compound	space group	case	theory	remark	result	experimental value
single hydrogen atom at an oxygen vacancy site in a-InGaZnO4	-	q = +1, H–In = 1.78 and 2.31 Å, nearest O at 2.51 Å from H	DFT-r2SCAN	a learned potential made the glass; this method's wavenumbers just missed their lab check	highest harmonic wavenumber of H 1607 cm-1; Bader charge of H -0.41 e	-
hexagonal tantalum diboride (TaB2)	P6/mmm, hexagonal	-	RPBE on r2SCAN geometries	-	energy of formation -0.6 eV/atom	formation enthalpy -52 kcal/mol (AlB2 type, 298 K)
the reaction NH2N* → NHN* + H* on N-terminated ε-TaN(10-11)	-	-	harmonic transition-state theory on rev-vdW-DF2	this method missed its lab check on barriers	log10 of the forward rate constant in s⁻¹ (200 °C) 4.5; log10 of the forward rate constant in s⁻¹ (300 °C) 5.9; log10 of the forward rate constant in s⁻¹ (400 °C) 6.9; log10 of the backward rate constant in s⁻¹ (300 °C, per site at unit coverages) -5.4	-
Y in place of Hf paired with a vacancy of O at the 180° domain wall on (100) in polar orthorhombic (Pca21) Hf0.5Zr0.5O2	-	with the tetragonal pattern reversed and the polar layers in register, cations ordered in planes that alternate along c, charge +1, defect at (0, 0, 0) and (0.25, -0.25, -0.25) of the non-polar parent's cell, 3-fold O site, one defect per 51 Å² of wall	r2SCAN+rVV10	not checked against measurements; the defect changes its form as the wall passes; a layer can be half reversed, so the wall's places are only nominal; a lower state, in which the wall leaves or distant rows reverse, isn't counted; the wall slides freely from some places; the wall is held partway through a step, so it depends on the defects' spacing; uncorrected for its images' field, which can attract the wall	binding energy to the wall (positive if they attract) 0.910 eV	-
AsH3 adsorption on OH- and H-covered Si(100)-2×1, one OH and one H per dimer, all OH on the same side of the row	-	adsorbed as the whole molecule, 0.85 per square nanometre	r2SCAN+rVV10	not checked against measurements	adsorption energy (negative if bound) -0.27 eV	-
bare Mo(110)	-	reaction InMe3 → InMe2* + Me* (dissociative adsorption), 1.12 nm² cell	r2SCAN+rVV10	this method missed its lab check on barriers; no saddle was found	activation barrier (from the start of the path) 0.00 eV	-
gaseous Mo(iPrCp)2H2	-	name: dihydridobis(isopropylcyclopentadienyl)molybdenum	binary-encounter-Bethe (BEB) theory on Hartree-Fock orbitals with an ωB97M-V threshold	not checked against measurements; Hartree-Fock's electronic state may differ from DFT's	peak total electron-impact ionization cross section 44.0 Å²; electron energy at the peak of the ionization cross section 72 eV	-
hydroxylated monoclinic ZrO2(001) with 7.5 bridging OH/nm²	-	reaction O-H* + ZrCp(NMe2)3 → O-Zr(C5H5)(NMe2)2* + HNMe2 (first ligand exchange), 1.07 nm² slab cell	r2SCAN+rVV10	this method missed its lab check on barriers; includes a rearrangement after desorption	overall barrier (largest rise from any state to a later one, desorption included) 0.11 eV	-
reaction (EtCp)* → cyclo[C(CHCH3)CHCHCHCH]* + H* on Al/Ni-terminated NiAl(110)	-	-	rev-vdW-DF2	-	C-H distance in the transition state (breaking bond) 1.78 Å; magnitude of the transition state's imaginary frequency (rigid slab) 228 cm-1; net Bader charge on the adsorbate in the transition state -0.93 e; zero-point correction to the forward barrier -0.19 eV	-
amorphous SiO2 surface with an OH density of 4.1 nm⁻²	-	reaction [C4H11O2Si]* + Mo(CO)6 → [C4H11O2Si]Mo(CO)5* + CO at a full inhibitor layer of butyltrihydroxysilane (bound by Si(nBu)(OH)3 + H* → SiC4H11O2* + H2O; 2.8 per nm²), less one molecule per cell,, lateral cell area: 1.45 nm²	ωB97M-V//r2SCAN+rVV10	not checked against measurements; one patch of a glass that a learned potential made; the slab has a lower form	transition-state energy (relative to the separated reactants) 0.48 eV; activation barrier (from the adsorbed state) 1.35 eV; reaction energy (from the separated reactants to the adsorbed products) 0.02 eV; reaction energy (from the separated reactants to the separated products) 0.02 eV	-
gas-phase reaction PH2F → PH + HF	-	-	transition-state theory on PBE0-D3(BJ)	not checked against measurements; the products need a change of spin	log10 of the high-pressure rate constant in s⁻¹ (200 °C) -20.0; log10 of the high-pressure rate constant in s⁻¹ (300 °C) -14.0; log10 of the high-pressure rate constant in s⁻¹ (400 °C) -9.8	-
vacancy left by a missing Si atom in the Si-terminated (111) surface of C54 TiSi2	-	top atoms shifted to the lowest form found in the cut's own cell, with a the shortest axis and c the longest	r2SCAN + transition-state theory with r2SCAN vibrations	this method missed its lab check on pure metals' adatoms; its lowest form is 2 × Si vacancy plus Si adatom; a lower path may exist; a lower form of the defect may exist; the path runs obliquely to this direction	log10 of the defect's own diffusion coefficient in cm²/s at 300 °C (along [-110]) -11.1; log10 of the surface mass-transport diffusivity δD in cm³/s at 100 °C (along [-110], stoichiometric crystal) -30.4; log10 of the surface mass-transport diffusivity δD in cm³/s at 300 °C (along [-110], stoichiometric crystal) -23.5; log10 of the surface mass-transport diffusivity δD in cm³/s at 400 °C (along [-110], stoichiometric crystal) -21.5	-
In-Ga-Zn oxide (amorphous, 3:1:2 metal atomic ratio)	-	O atom (bonded to 3 In and 1 Ga; 3.35 Å from the defect) at an O vacancy (charge +2; the missing O was bonded to 3 In and 1 Zn; nearest metals In at 2.4 Å, In at 2.4 Å, In at 2.4 Å, Zn at 2.9 Å and In at 3.2 Å)	DFT-r2SCAN	such values missed their lab check; a learned potential made the glass	quadrupole coupling C_Q of ¹⁷O -1.59 MHz; field-gradient asymmetry η 0.64	-
the reaction PtCl2(CO)2(g) + 2 SiH3N(CH3)2(g) → PtSi(s) + 2 CH3NCH2(g) + SiCl2(g) + 2 CO(g) + 4 H2(g)	-	-	CCSD(T) with measured sublimation enthalpies and rev-vdW-DF2's formation energy of the solid	-	reaction enthalpy at 298 K 1.31 eV	-
gas-phase reaction MnCp(CO)2(py) → MnCp(CO)2 + pyridine	-	py: pyridine	ωB97M-V//PBE0-D3(BJ)	this method missed its lab check; unsure, as CCSD(T) disagrees; a ground state's spin is unsure	bond dissociation enthalpy at 298 K 117.6 kJ/mol; Gibbs energy of reaction at 298 K and 1 bar 57 kJ/mol; Gibbs energy of reaction at 500 K and 1 bar 14 kJ/mol; Gibbs energy of reaction at 700 K and 1 bar -28 kJ/mol	-
gaseous GaCl(NMe3)	-	name: chloro(trimethylamine)gallium	ωB97M-V//ωB97X-D3(BJ)	not checked against measurements; more diffuse functions might bind the anion more; the ion is at best metastable; a dipole-bound anion wouldn't show in this basis	adiabatic electron affinity -0.13 eV	-
Ge(111), with one H on each top Ge atom	-	etch step (*Ge)3GeH + H2O(g) + H2O(g) → (*Ge)3Ge(OH) + H2(g) + H2O(g) (H2O replacing H, with a second H2O as the proton's relay), 1.25 nm² cell	r2SCAN+rVV10	-	zero-point correction to the activation barrier (from the adsorbed state) -0.11 eV; zero-point correction to the transition-state energy (relative to the separated reactants) 0.03 eV; zero-point correction to the co-adsorption energy of both molecules before reaction 0.14 eV; zero-point correction to the reaction energy (from the separated reactants to the separated products) -0.15 eV	-
interstitial O2 molecule in 2:3:1 amorphous In-Ga-Zn oxide (ratio In:Ga:Zn)	-	EF = EC, O2 gas reference, site bordering a void, molecular O2 with S = 1 for q = 0, O–In bond length 2.56 Å, other O without metal bonds	DFT-r2SCAN	a learned potential made the glass; not checked against measurements, and a related check on crystals missed; without dispersion; one site in one model	formation energy (charge 0) 0.77 eV; formation energy (charge -1) 0.45 eV; formation energy (charge -2) -0.08 eV	-
the gas-phase ligand exchange Cu(Me-amd) + AlCl3 → CuCl + Al(Me-amd)Cl2	-	Me-amd: N,N'-dimethylacetamidinate	transition-state theory with Eckart tunneling on PW6B95-D3(BJ)//ωB97X-D3(BJ)	not checked against measurements; in ωB97M-V at 300 °C it's limited by collisions, so only an upper bound; overstated, as the saddle lies below the reactants; the pair may be trapped as a complex	log10 of the rate constant in cm³ molecule⁻¹ s⁻¹ (100 °C, high-pressure limit) -9.6; log10 of the rate constant in cm³ molecule⁻¹ s⁻¹ (200 °C, high-pressure limit) -9.5; log10 of the rate constant in cm³ molecule⁻¹ s⁻¹ (300 °C, high-pressure limit) -9.5; log10 of the rate constant in cm³ molecule⁻¹ s⁻¹ (400 °C, high-pressure limit) -9.5	-
gas-phase dissociative ionization e⁻ + SiH2(thf) → SiH(thf) + H⁺ + 2 e⁻	-	thf: tetrahydrofuran	B2GP-PLYP-D3(BJ)//ωB97X-D3(BJ)	not checked against measurements	thermochemical threshold energy at 0 K 16.80 eV	-
In-Ga-Zn oxide (amorphous, 4:1:1 metal atomic ratio)	-	O atom (bonded to 1 In and 2 Ga at 1.88 to 2.14 Å), sample 4, generated by quenching, no defect introduced	DFT-r2SCAN	such values missed their lab check; a learned potential made the glass	quadrupole coupling C_Q of ¹⁷O 4.27 MHz; field-gradient asymmetry η 0.83	-
amorphous indium gallium oxide with an atomic In:Ga ratio of 2:1	-	In atom (bonded to 6 O; 3.28 Å from the defect) at interstitial H (charge -1; as H on metal; nearest metals Ga at 1.5 Å, Ga at 2.6 Å, Ga at 2.9 Å, In at 2.9 Å and In at 3.3 Å)	DFT-r2SCAN	not checked against measurements; a learned potential made the glass; usually not the lowest form at this charge; includes a lasting rearrangement of the glass; without the cell's charged background, about 0.2 eV higher per unit of positive charge; with the core hole its sign may differ	initial-state In 1s binding-energy shift (relative to its element's mean in the defect-free film) -0.81 eV; initial-state In 1s binding-energy shift (relative to the same atom without the defect) -0.19 eV	-
reaction intermediate of AlF3 + TiCl4 → AlClF2 + TiCl3F (ligand exchange, gas phase)	-	singlet, both breaking and forming bonds present	ωB97X-D3(BJ)	-	entropy at 298 K and 1 bar relative to the separated reactants -148.5 J/(mol K); total Hirshfeld charge on the first reactant's atoms -0.16 e	-
the gas-phase reaction MoH2Cp2 + Si(NH2)4 → MoH(NH2)Cp2 + SiH(NH2)3	-	second reactant: a molecular model of an amino group; surface modeled: silicon nitride	transition-state theory with Eckart tunneling on ωB97M-V//ωB97X-D3(BJ)	not checked against measurements	log10 of the reaction probability per collision (100 °C, high-pressure limit) -38.4; log10 of the reaction probability per collision (200 °C, high-pressure limit) -31.7; log10 of the reaction probability per collision (300 °C, high-pressure limit) -27.3; log10 of the reaction probability per collision (400 °C, high-pressure limit) -24.2	-